Simulation summary

We ran ωB97M-V/SMD//B3LYP-D4 on the third transition state in the aqueous oxidation of the Si-Si bond of SiHF2-SiH3 (a cluster model of silicon) by HO2⁻ (3 further explicit waters, etchant at 1 mol/L, multistep oxidation; at this point: Si-O forms and Si-O breaks) (remark: the vibrations don't confirm a saddle) and found that its Si-Si Wiberg bond order (bond to the leaving group) is 0.93, its intrinsic atomic orbital charge on the central Si is 1.28 e, its intrinsic atomic orbital charge on the leaving Si is 0.45 e and its Si-O Wiberg bond order (forming bond) is 0.07.

When gaseous BH3(NCMe) (name: (acetonitrile)trihydridoboron) is calculated with r²SCAN-D4//ωB97X-D3(BJ) (remark: not checked against measurements), the vertical ionization energy is 9.96 eV, the adiabatic ionization energy is 8.58 eV, the adiabatic electron affinity is 0.23 eV and the anion vertical detachment energy is 1.45 eV.

When InMe3 adsorbed on amorphous SiO2 with 4.1 OH per nm² (not dissociated, surface concentration 0.69E14 cm-2) is calculated with ωB97M-V//r²SCAN+rVV10 (remark: the same calculation in r2SCAN+rVV10 missed its lab check; one small patch, and a learned potential made the glass; the surface is metastable, as it has a lower form), the adsorption energy (negative if bound) is -0.85 eV.

We ran PBE0-D3(BJ)//ωB97X-D3(BJ) on the gas-phase electron-impact dissociative ionization YF + e⁻ → F⁺ + Y + 2e⁻ (remark: not checked against measurements; an atom's spin-orbit lowering may be too small) and found that its thermochemical threshold energy at 0 K is 24.12 eV.

When L10 MgIn is calculated with r²SCAN with spin–orbit coupling (remark: not checked against measurements), the Fermi surface area summed over both spins is 37.3 Å⁻², the mean Fermi velocity is 15.1 ×10⁵ m/s and the density of states at the Fermi level is 0.365 states/(eV atom).

We ran PBEsol + transition-state theory with r²SCAN vibrations on the Lu atom adsorbed on Al-terminated C15-Al2Lu(111) (lowest-energy termination, no surface reconstruction) (remark: the same calculation in r2SCAN missed its lab check on pure metals' adatoms) and found that its log10 of the defect's own diffusion coefficient in cm²/s at 300 °C is -17.5, its log10 of the surface mass-transport diffusivity δD in cm³/s at 100 °C (stoichiometric crystal) is -39.9, its log10 of the surface mass-transport diffusivity δD in cm³/s at 300 °C (stoichiometric crystal) is -29.4 and its log10 of the surface mass-transport diffusivity δD in cm³/s at 400 °C (stoichiometric crystal) is -26.5.

When V(O)-V(O) in bixbyite In2O3 (μ_tot(q = +3) = 1 μB, μ_tot(q = +2) = 0 μB, q = +3 in a metastable atomic configuration) is calculated with HISS (remark: one charge is never the lowest (negative U); the pair isn't bound at some charges; the host also self-traps holes; such barriers missed their lab check, and real ones can be far lower), the classical capture barrier from the configuration-coordinate curves (hole capture at charge +2) is 0.30 eV and the Marcus capture barrier (hole capture at charge +2) is 0.37 eV.

We ran RPBE//rev-vdW-DF2 on the reaction Ru(dmbd)(CO)* → Ru(dmbd)* + CO* on Ru(10-11) (dmbd: 2,3-dimethylbutadiene) (remark: this method puts whole depositions too far uphill) and found that its reaction energy (each species adsorbed separately) is -0.04 eV.

We ran r2SCAN meta-GGA on an In atom (bonded to 6 O; 2.74 Å from the defect) at interstitial H (charge +1; as a hydroxyl; nearest metals In at 2.5 Å, Ga at 2.7 Å, In at 2.7 Å, In at 2.8 Å and In at 3.1 Å) in amorphous In-Ga-Zn oxide (In:Ga:Zn = 2:1:1) (remark: such values missed their lab check, which had only other elements; a learned potential made the glass) and found that its quadrupole coupling C_Q of ¹¹⁵In is -228 MHz and its field-gradient asymmetry η is 0.54.

When the gas-phase dissociation CoCl2(NCMe) → CoCl2 + MeCN (NCMe: acetonitrile) is calculated with ωB97M-V//ωB97X-D3(BJ) (remark: not checked against measurements), the bond dissociation energy at 0 K is 0.85 eV.

When H trapped at a vacancy of C in ZrC (Fm-3m) (H next to 6 Zr) is calculated with r²SCAN+rVV10 on rescaled r²SCAN geometries (remark: not checked against measurements), the binding energy of interstitial H to the vacancy (positive if they attract, without zero-point energy) is 1.71 eV and the binding energy of interstitial H to the vacancy (positive if they attract, with zero-point energy from r2SCAN) is 1.87 eV.

We ran CCSD(T)//ωB97X-D3(BJ) on the gas-phase ion-pair formation e⁻ + NsBu2 → CH3CH2CH(CH3)N⁺ (rearranged) + CH3CHCH2CH3⁻ + e⁻ (parent molecule: di-sec-butylaminyl radical) (remark: not checked against measurements) and found that its thermochemical threshold energy at 0 K is 9.60 eV.